Simulation summary

Task: estimate the DFT (PBEsol) result for cadmium metastannate (CdSnO3) in R3c.
Answer: CBM effective mass 0.15 m0

Task: estimate the DFT-LDA result for Mg6S5Se in C2/m (remark: doubtful).
Answer: CBM effective mass 0.32 m0

Task: estimate the r2SCAN+D3(BJ) result for a sheet of MgBi2Te4 in R-3m (1L) (remark: doubtful).
Answer: CBM effective mass 0.12 m0

Q: What does HLE16 give for Cd3ZnS3Se in Cm?
A: The CBM effective mass is 0.24 m0.